First-principles data

Pb3ZnSeTe3 (Pm) | hybrid DFT (HSE06) | electron effective mass m* 0.28 mₑ
monoclinic S3 Sn1 Sr1 (C2/m, No. 12) | vdW-DF-cx (remark: doubtful: the gap is so narrow that the bands may be inverted) | electron effective mass m* 0.78 mₑ
rhombohedral Pt4 S7 Te1 (R3m, No. 160) | hybrid DFT (HSE06) | electron effective mass m* 0.36 mₑ
rhombohedral Mg1 S5 Zn4 (R3m, No. 160) | DFT (PBEsol) | electron effective mass m* 0.18 mₑ
cubic Ge1 Li1 Ni1 Sc1 (F-43m, No. 216) | WC (remark: doubtful) | electron effective mass m* 0.83 mₑ
Ga2Se3S2 (Cm) | rVV10 | electron effective mass m* 0.19 mₑ
trigonal Cl6 K1 Li1 Pd1 (P312, No. 149) | AM05 (remark: doubtful) | electron effective mass m* 6.28 mₑ
LuSeCl (F-43m) | TASK | electron effective mass m* 0.54 mₑ
BaSn3Te4 (Pm-3m) | DFT (r2SCAN) | electron effective mass m* 0.14 mₑ
rhombohedral Hf1 O3 Sn1 (R-3c, No. 167) | MS0 | electron effective mass m* 0.39 mₑ
tetragonal Be2 Cu1 In1 S4 (I-42m, No. 121) | MVS | electron effective mass m* 0.34 mₑ
orthorhombic Cd1 Li2 S2 Si1 Te2 (Fmm2, No. 42) | r²SCAN+D3(BJ) (remark: doubtful) | electron effective mass m* 0.29 mₑ
tetragonal Cl4 Cs1 Mg1 Rb1 (I4mm, No. 107) | DFT (PBEsol) | electron effective mass m* 0.39 mₑ
Ca2ZnO3 (P21/m) | AK13 | electron effective mass m* 0.56 mₑ
rhombohedral Mg1 Pb4 S5 (R3m, No. 160) | DFT-LDA | electron effective mass m* 0.84 mₑ
SrMg2H6 (P4/mmm) | optB86b-vdW | electron effective mass m* 0.48 mₑ